When one Ar atom in amorphous phase of Nb<sub>2</sub>O<sub>5</sub> (at one supercell's bottleneck, ringed by 6 Nb and 6 O atoms and centred 2.04 Å from the nearest atom of the empty host, with a closest Ar–O contact of 2.71 Å) is calculated with r2SCAN on r2SCAN+rVV10 geometries (remark: not checked against measurements; a learned potential made the glass; bonds of the glass change), the energy barrier for permeation from the gas phase to the highest saddle point on the most favourable path through the glass is 1.13 eV and the diffusion barrier (highest point on the lowest-barrier path through the glass, relative to the lowest-energy site) is 1.17 eV.
When one NH3 molecule in a-BN with sp² hybridization (at one supercell's bottleneck, ringed by 9 B and 9 N atoms and centred 2.48 Å from the nearest atom of the empty host, with a closest H–N contact of 1.96 Å) is calculated with PBE0-D3(BJ) on r2SCAN+rVV10 geometries (remark: not checked against measurements; the glass is a bond-switching model; for the intact gas, which may also react with the glass; the barrier is only a lower bound for its path; one of the path's saddles is unconfirmed, so the barrier may be too low; a lower path may be missing), the energy barrier for permeation from the gas phase to the highest saddle point on the most favourable path through the glass is 0.54 eV.
We ran PBE0-D3(BJ) on r2SCAN+rVV10 geometries on one Xe atom in amorphous SiO<sub>2</sub> (low density) (at one supercell's bottleneck, ringed by 9 Si and 9 O atoms and centred 2.56 Å from the nearest atom of the empty host, with a closest Xe–O contact of 2.98 Å) (remark: not checked against measurements; the glass is a bond-switching model) and found that its energy barrier for permeation from the gas phase to the highest saddle point on the most favourable path through the glass is 0.39 eV and its diffusion barrier (highest point on the lowest-barrier path through the glass, relative to the lowest-energy site) is 0.78 eV.
When one H2 molecule in amorphous Si3N4 (at one cell's bottleneck, in a ring of 4 Si and 4 N atoms, centred 1.65 Å from the nearest atom of the undisturbed glass, closest contact H to N 1.89 Å) is calculated with r2SCAN on r2SCAN+rVV10 geometries (remark: not checked against measurements; a learned potential made the glass; for the intact gas, which may also react with the glass), the energy barrier for permeation from the gas phase to the highest saddle point on the most favourable path through the glass is 3.37 eV and the diffusion barrier (highest point on the lowest-barrier path through the glass, relative to the lowest-energy site) is 2.90 eV.
When one H2 molecule in amorphous phase of AlN is calculated with rev-vdW-DF2 on r2SCAN+rVV10 geometries (remark: not checked against measurements; a learned potential made the glass; for the intact gas, which may also react with the glass; may be too low, as a cell with no path isn't counted), the 4-cell median of the bottleneck energy on the easiest permeation path through the glass, relative to the permeant in vacuum is 4.11 eV and the activation energy for diffusion, from the most stable site to the top of the easiest path through the glass (median of 4 cells) is 3.69 eV.
When one Kr atom in a-SiCN:H with 21 at.% H (modeled as Si<sub>46</sub>N<sub>32</sub>C<sub>26</sub>H<sub>28</sub>) is calculated with rev-vdW-DF2 on r2SCAN+rVV10 geometries (remark: not checked against measurements; the glass is a bond-switching model), the 5-cell median of the bottleneck energy on the easiest permeation path through the glass, relative to the permeant in vacuum is 3.56 eV.
We ran rev-vdW-DF2 on r2SCAN+rVV10 geometries on one He atom in a-SiCN:H with 39 at.% H (modeled as Si<sub>36</sub>N<sub>22</sub>C<sub>28</sub>H<sub>54</sub>) (remark: not checked against measurements; the glass is a bond-switching model) and found that its 5-cell median of the bottleneck energy on the easiest permeation path through the glass, relative to the permeant in vacuum is 0.13 eV and its activation energy for diffusion, from the most stable site to the top of the easiest path through the glass (median of 5 cells) is 0.17 eV.
We ran r2SCAN+rVV10 on one Ne atom in amorphous phase of HfO<sub>2</sub> (at one supercell's bottleneck, with a closest Ne–O contact of 2.21 Å and its centre 1.56 Å from the nearest atom of the empty host) (remark: not checked against measurements; a learned potential made the glass; bonds of the glass change; the gas only turns or shifts at the saddle) and found that its energy barrier for permeation from the gas phase to the highest saddle point on the most favourable path through the glass is 2.50 eV and its zero-point energy correction to the permeation barrier is 0.04 eV.
When one CH4 molecule in organosilicate glass (SiCOH) with CH3/Si = 1/3 (Si<sub>30</sub>C<sub>10</sub>O<sub>55</sub>H<sub>30</sub> model) (at the bottleneck in one periodic cell, closest contact 2.15 Å between H of the gas and H of the glass, opening centred 1.16 Å from the nearest atom of the undisturbed structure) is calculated with rev-vdW-DF2 on r2SCAN+rVV10 geometries (remark: not checked against measurements; the glass is a bond-switching model), the energy barrier for permeation from the gas phase to the highest saddle point on the most favourable path through the glass is 0.64 eV and the diffusion barrier (highest point on the lowest-barrier path through the glass, relative to the lowest-energy site) is 0.95 eV.
When one CO2 molecule in amorphous carbon-doped silicon oxide (SiCOH) with a methyl/Si molar ratio of unity (represented by Si<sub>22</sub>C<sub>22</sub>O<sub>33</sub>H<sub>66</sub>) (at one supercell's bottleneck, with a closest O–H contact of 2.30 Å and its centre 1.13 Å from the nearest atom of the empty host) is calculated with r2SCAN+rVV10 (remark: not checked against measurements; the glass is a bond-switching model), the energy barrier for permeation from the gas phase to the highest saddle point on the most favourable path through the glass is 0.37 eV, the diffusion barrier (highest point on the lowest-barrier path through the glass, relative to the lowest-energy site) is 0.72 eV and the zero-point energy correction to the permeation barrier is 0.03 eV.
When one HCl molecule in OSG network (SiCOH) of composition Si<sub>32</sub>C<sub>16</sub>O<sub>48</sub>H<sub>32</sub> whose bridging units are 25% CH<sub>2</sub> (single-cell bottleneck in a ring containing 10 silicon, 3 carbon and 7 oxygen atoms, center-to-nearest-atom distance 1.3 Å in the pristine glass, closest approach 1.71 Å between H and O) is calculated with r2SCAN+rVV10 (remark: not checked against measurements; the glass is a bond-switching model; the top is approximate, as no saddle converged), the energy barrier for permeation from the gas phase to the highest saddle point on the most favourable path through the glass is 1.11 eV, the diffusion barrier (highest point on the lowest-barrier path through the glass, relative to the lowest-energy site) is 1.62 eV and the zero-point energy correction to the permeation barrier is 0.07 eV.
When one He atom in amorphous phase of ZrSiO<sub>4</sub> (single-cell bottleneck in a ring containing 2 zirconium, 3 silicon and 5 oxygen atoms, center-to-nearest-atom distance 1.96 Å in the pristine glass, closest approach 2.18 Å between He and O) is calculated with r2SCAN on r2SCAN+rVV10 geometries (remark: the same calculation in r2SCAN+rVV10 missed its lab check on average over such films; a learned potential made the glass), the energy barrier for permeation from the gas phase to the highest saddle point on the most favourable path through the glass is 0.74 eV and the diffusion barrier (highest point on the lowest-barrier path through the glass, relative to the lowest-energy site) is 0.69 eV.
When one N2 molecule in amorphous phase of Al<sub>2</sub>O<sub>3</sub> (bottleneck in one glass cell, ring composition 5 Al + 5 O, center-to-nearest-atom distance 0.79 Å in the unperturbed host, shortest contact r(N···Al) = 2.18 Å) is calculated with r2SCAN on r2SCAN+rVV10 geometries (remark: not checked against measurements; a learned potential made the glass; bonds of the glass change; for the intact gas, which may also react with the glass; a lower path may be missing), the energy barrier for permeation from the gas phase to the highest saddle point on the most favourable path through the glass is 5.54 eV and the diffusion barrier (highest point on the lowest-barrier path through the glass, relative to the lowest-energy site) is 4.29 eV.
When one Ne atom in SiN:H (amorphous, H content 20 at.%, model Si<sub>44</sub>N<sub>62</sub>H<sub>26</sub>) (bottleneck site of one supercell, within a ring formed by 6 Si and 6 N atoms, centred 1.18 Å from the closest atom of the undistorted network, shortest contact Ne···H = 1.85 Å) is calculated with r2SCAN on r2SCAN+rVV10 geometries (remark: not checked against measurements; the glass is a bond-switching model), the energy barrier for permeation from the gas phase to the highest saddle point on the most favourable path through the glass is 1.99 eV and the diffusion barrier (highest point on the lowest-barrier path through the glass, relative to the lowest-energy site) is 2.05 eV.
We ran r2SCAN on r2SCAN+rVV10 geometries on one triplet O2 molecule in amorphous carbon-doped silicon oxide (SiCOH) with a methyl/Si molar ratio of two thirds (represented by Si<sub>27</sub>C<sub>18</sub>O<sub>45</sub>H<sub>54</sub>) (at one supercell's bottleneck, with a closest O–H contact of 2.54 Å and its centre 1.87 Å from the nearest atom of the empty host) (remark: not checked against measurements; the glass is a bond-switching model; the search can miss sites where the gas takes an electron or reacts; what the saddle joins is unconfirmed) and found that its energy barrier for permeation from the gas phase to the highest saddle point on the most favourable path through the glass is 0.08 eV and its diffusion barrier (highest point on the lowest-barrier path through the glass, relative to the lowest-energy site) is 0.10 eV.
When one Kr atom in amorphous SiO2 with one OH group to six Si (modelled as Si36O75H6) (at one cell's bottleneck, in a ring of 9 Si and 9 O atoms, centred 2.09 Å from the nearest atom of the undisturbed glass, closest contact Kr to O 2.74 Å) is calculated with PBE0-D3(BJ) on r2SCAN+rVV10 geometries (remark: not checked against measurements; the glass is a bond-switching model), the energy barrier for permeation from the gas phase to the highest saddle point on the most favourable path through the glass is 1.88 eV and the diffusion barrier (highest point on the lowest-barrier path through the glass, relative to the lowest-energy site) is 2.06 eV.
We ran rev-vdW-DF2 on r2SCAN+rVV10 geometries on one He atom in amorphous phase of TiO<sub>2</sub> (at one supercell's bottleneck, ringed by 6 Ti and 6 O atoms and centred 1.34 Å from the nearest atom of the empty host, with a closest He–O contact of 2.02 Å) (remark: not checked against measurements; a learned potential made the glass; bonds of the glass change) and found that its energy barrier for permeation from the gas phase to the highest saddle point on the most favourable path through the glass is 1.53 eV and its diffusion barrier (highest point on the lowest-barrier path through the glass, relative to the lowest-energy site) is 1.41 eV.
We ran r2SCAN+rVV10 on one HF molecule in amorphous Si4O5N2 (at one cell's bottleneck, in a ring of 6 Si, 1 N and 5 O atoms, centred 2.11 Å from the nearest atom of the undisturbed glass, closest contact H to O 1.55 Å) (remark: not checked against measurements; a learned potential made the glass; for the intact gas, which may also react with the glass) and found that its energy barrier for permeation from the gas phase to the highest saddle point on the most favourable path through the glass is 0.45 eV, its diffusion barrier (highest point on the lowest-barrier path through the glass, relative to the lowest-energy site) is 1.04 eV and its zero-point energy correction to the permeation barrier is 0.09 eV.
We ran r2SCAN+rVV10 on one HCl molecule in Si<sub>28</sub>B<sub>6</sub>P<sub>4</sub>O<sub>75</sub> glass (a borophosphosilicate with Si, B and P in the atomic proportions 14:3:2) (bottleneck in one cell, ring of 8 Si + 2 B + 1 P + 11 O, center 1.31 Å from the closest atom of the pristine glass, closest contact d(H–O) = 2.19 Å) (remark: not checked against measurements; the glass is a bond-switching model; for the intact gas, which may also react with the glass) and found that its energy barrier for permeation from the gas phase to the highest saddle point on the most favourable path through the glass is 1.25 eV, its diffusion barrier (highest point on the lowest-barrier path through the glass, relative to the lowest-energy site) is 1.71 eV and its zero-point energy correction to the permeation barrier is 0.07 eV.
When one HCl molecule in SiOCN (amorphous, 11 at% H, model formula Si<sub>40</sub>O<sub>40</sub>N<sub>18</sub>C<sub>10</sub>H<sub>14</sub>) (at one cell's bottleneck, in a ring of 8 Si, 1 C, 2 N and 5 O atoms, centred 2.19 Å from the nearest atom of the undisturbed glass, closest contact H to H 2.09 Å) is calculated with rev-vdW-DF2 on r2SCAN+rVV10 geometries (remark: not checked against measurements; the glass is a bond-switching model; for the intact gas, which may also react with the glass), the energy barrier for permeation from the gas phase to the highest saddle point on the most favourable path through the glass is 0.55 eV and the diffusion barrier (highest point on the lowest-barrier path through the glass, relative to the lowest-energy site) is 1.03 eV.
We ran r2SCAN+rVV10 on one He atom in amorphous GeS2 (at one cell's bottleneck, in a ring of 9 Ge and 9 S atoms, centred 2.38 Å from the nearest atom of the undisturbed glass, closest contact He to S 2.76 Å) (remark: not checked against measurements; a learned potential made the glass) and found that its energy barrier for permeation from the gas phase to the highest saddle point on the most favourable path through the glass is 0.26 eV, its diffusion barrier (highest point on the lowest-barrier path through the glass, relative to the lowest-energy site) is 0.29 eV and its zero-point energy correction to the permeation barrier is 0.03 eV.
When one Ar atom in amorphous phase of Al<sub>3</sub>O<sub>3</sub>N (bottleneck of one simulation cell, ring of 6 Al + 2 N + 4 O, centred 0.66 Å from the closest atom of the pristine glass, closest contact Ar···Al 2.27 Å) is calculated with r2SCAN+rVV10 (remark: not checked against measurements; a learned potential made the glass; bonds of the glass change), the energy barrier for permeation from the gas phase to the highest saddle point on the most favourable path through the glass is 5.60 eV, the diffusion barrier (highest point on the lowest-barrier path through the glass, relative to the lowest-energy site) is 3.37 eV and the zero-point energy correction to the permeation barrier is 0.04 eV.
When one Xe atom in PSG with a 1:8 P:Si atomic ratio (modeled as Si<sub>32</sub>P<sub>4</sub>O<sub>74</sub>) (at one supercell's bottleneck, ringed by 8 Si and 8 O atoms and centred 1.81 Å from the nearest atom of the empty host, with a closest Xe–O contact of 2.74 Å) is calculated with r2SCAN+rVV10 (remark: not checked against measurements; the glass is a bond-switching model), the energy barrier for permeation from the gas phase to the highest saddle point on the most favourable path through the glass is 2.65 eV, the diffusion barrier (highest point on the lowest-barrier path through the glass, relative to the lowest-energy site) is 2.84 eV and the zero-point energy correction to the permeation barrier is 0.02 eV.
We ran PBE0-D3(BJ) on r2SCAN+rVV10 geometries on one He atom in hydrogenated amorphous silicon carbide (a-SiC:H, 42 at.% H, Si<sub>40</sub>C<sub>44</sub>H<sub>60</sub> cell) (bottleneck site of one supercell, within a ring formed by 9 Si and 9 C atoms, centred 1.66 Å from the closest atom of the undistorted network, shortest contact He···H = 1.94 Å) (remark: not checked against measurements; the glass is a bond-switching model) and found that its energy barrier for permeation from the gas phase to the highest saddle point on the most favourable path through the glass is 0.51 eV and its diffusion barrier (highest point on the lowest-barrier path through the glass, relative to the lowest-energy site) is 0.56 eV.